Simulation summary

[r²SCAN] perovskite SrHfS3 in Pnma: mass fraction released as S in the first step = 8.8 %
[r²SCAN+U] Li₂Lu₂FeO₅ in C2/m: mass per unit volume = 7.50 g/cc, energy relative to the most stable decomposition products = 34 meV atom⁻¹
[r²SCAN] Mg₄SnP₄ in P4̄3m: E_f = -0.4 eV per atom
[GGA-PBE] Sc3TlN in Pm-3m: mass per unit volume = 6.56 g/cc, cohesive energy = 4.99 eV per atom, density of states at the Fermi level = 0.48 per eV per atom